Calculated properties

Tl2SiSe3 (#2), I-on-Se substitution (I_Se) (site 3 of 3), I doping level: 5.56% by r²SCAN => M_tot per cell 1 μ_B, highest spin moment of any atom 0.247 μ_B
trirutile VTa2O6, Li-on-vanadium substitution (Li_V), 1 of 4 replaced by WC (remark: not the ground state) => M_tot per cell 8 μ_B, highest spin moment of any atom 2.192 μ_B
CrSeBr, S substituting for Se in a sheet, 1 in 12 by r2SCAN+rVV10 => M_tot per cell 36 μ_B, highest spin moment of any atom 3.030 μ_B
VTlCs2Se4 (#121), Cd-on-Tl substitution (Cd_Tl), 1 of 4 replaced by r2SCAN+rVV10 => M_tot per cell 1 μ_B, highest spin moment of any atom 0.605 μ_B
Rb4Au2SbBi (#38), Cd-on-Au substitution (Cd_Au), 1 of 8 replaced by PBEsol (remark: doubtful) => M_tot per cell 0.250 μ_B, highest spin moment of any atom 0.025 μ_B
Hf2PbBaO6 (#38), In-on-Hf substitution (In_Hf), 1 of 6 replaced by PBEsol (remark: doubtful: the moment doesn't fit the electron count, so bands are partly filled on this k-mesh) => M_tot per cell 0.808 μ_B, highest spin moment of any atom 0.068 μ_B
BaLaAgS3 (C2/m), neutral La-on-Ag antisite, 36-atom cell by MS1 (remark: doubtful: the moment doesn't fit the electron count, so bands are partly filled on this k-mesh) => M_tot per cell 0.998 μ_B, highest spin moment of any atom 0.214 μ_B
ilmenite-type SnCdO3, Mn-on-Sn substitution (Mn_Sn), 1 of 8 replaced by PBEsol => M_tot per cell 3 μ_B, highest spin moment of any atom 2.523 μ_B
CuYO3 (#62), Hf-on-Y substitution (Hf_Y), 1 of 8 replaced by r²SCAN (remark: doubtful: the moment doesn't fit the electron count, so bands are partly filled on this k-mesh) => M_tot per cell 0.852 μ_B, highest spin moment of any atom 0.089 μ_B
Bi2Se2ClI (P3m1), Te substituting for I, 1 in 4 by PBEsol+D3(BJ) (remark: doubtful: the moment doesn't fit the electron count, so bands are partly filled on this k-mesh) => M_tot per cell 0.765 μ_B, highest spin moment of any atom 0.121 μ_B
wurtzite-stannite ZnCu2SiSe4, Fe-on-Zn substitution (Fe_Zn), 1 of 4 replaced by r²SCAN => M_tot per cell 4 μ_B, highest spin moment of any atom 3.348 μ_B
Rb2TeBr4I2 (#87), Se-on-Br substitution (Se_Br), 1 of 20 replaced by r2SCAN+rVV10 => M_tot per cell 1 μ_B, highest spin moment of any atom 0.549 μ_B